Crystal	Symmetry	Theory	Remark	Result	experiment
SrCo2O4	Ama2	r²SCAN+U	-	maximum on-site magnetic moment 2.72 Bohr magnetons; Js 0.00 T; energy by which FM order is favored over the best competing order -263 meV per magnetic atom	-
Pa3Ni20B6	Fm-3m	r²SCAN	-	net magnetic moment μ 0.00 μB/atom	-
Th2SbTe	Fm-3m, no. 225	r²SCAN	-	net magnetic moment μ 0.00 μB/atom	-
CeHf3N5	Cmcm, no. 63	GGA-PBE	-	maximum on-site magnetic moment 0.32 Bohr magnetons; Js 0.04 T; spin polarization ratio at the Fermi energy (absolute value) 72 %; energy by which FM order is favored over the best competing order 2.3 meV per magnetic atom	-
Rb2VNCl5	I4/mmm, no. 139	r²SCAN+rVV10	-	net magnetic moment μ 0.00 μB/atom	-
Na2Mn5Ge2O10	C2, no. 5	r²SCAN+U	-	theoretical density 3.98 g/cm³; E_hull (compound itself excluded from the hull) 74 meV/atom	-
Ni2FeSe2	Ibam	r²SCAN	-	net magnetic moment μ 0.00 μB/atom	-
ThSbSe2	P-3m1, no. 164	r²SCAN+rVV10	the crystal is unstable	reaction energy for release of solid selenium 1.08 eV per Se atom	-
PdAuPb	Pnma, no. 62	r²SCAN	-	B0 95 GPa	-
BaMn4GeSe3	Amm2	r²SCAN	-	formation energy per atom -0.88 eV atom⁻¹	-
Li2ZnGeS4	I-4, no. 82	DD-RSH-CAM with spin-orbit coupling	-	calculated bandgap 4.82 eV	Li2ZnGeS4 (β, monoclinic, Pc): band gap 3.49 eV
MgMn19O20	Pm, no. 6	r²SCAN+U	-	theoretical density 4.35 g/cm³; E_hull (compound itself excluded from the hull) 14 meV/atom	-
LaRh4P12	Im-3, no. 204	r²SCAN	-	theoretical density 5.75 g/cm³; E_hull (compound itself excluded from the hull) 95 meV/atom; energy of cohesion 4.62 eV atom⁻¹; density of states at the Fermi level 0.59 per eV per atom	-
Rb2NiVF6	Fm-3m	r²SCAN+U	-	theoretical density 4.65 g/cm³; E_hull (compound itself excluded from the hull) 39 meV/atom	-
SrHgO2	C2/c	HSE	-	calculated smallest direct gap 4.17 eV	-
KMnBiTe	Cmmm	GGA-PBE	-	net magnetic moment μ 0.00 μB/atom	-
Cs3AuPbGe3	Pmn21	r²SCAN+rVV10	-	shear elastic modulus 9 GPa; E-modulus 23 GPa	-
VF2	P42/mnm	r²SCAN	-	maximum on-site magnetic moment 2.26 Bohr magnetons; Js 0.00 T; energy by which FM order is favored over the best competing order -8 meV per magnetic atom	-
ZrSCl	Pmmn	r²SCAN	-	formation energy per atom -1.96 eV atom⁻¹	-
Cs4CdSe3	P-6	HSE06, on r²SCAN's cells	-	derivative of the HSE06 energy gap with respect to ln V -1.27 eV; HSE06 gap pressure coefficient ∂Eg/∂p 128.8 meV per GPa	-
GdSiCl	P-3m1, no. 164	r²SCAN+rVV10	-	net magnetic moment μ 0.00 μB/atom	-
ZnMn4S5	R3m, no. 160	r²SCAN+rVV10	-	maximum on-site magnetic moment 4.10 Bohr magnetons; Js 0.00 T; energy by which FM order is favored over the best competing order -189 meV per magnetic atom	-
SrCuFeS3	Cmcm, no. 63	r²SCAN	-	maximum on-site magnetic moment 3.76 Bohr magnetons; Js 0.00 T; spin polarization ratio at the Fermi energy (absolute value) 0.0 %; energy by which FM order is favored over the best competing order -53 meV per magnetic atom	-
K3InP2	Ibam, no. 72	r²SCAN	-	theoretical density 2.59 g/cm³; E_hull (compound itself excluded from the hull) -22 meV/atom; energy of cohesion 2.50 eV atom⁻¹	density 2.58 g/cm³ (orthorhombic, X-ray density)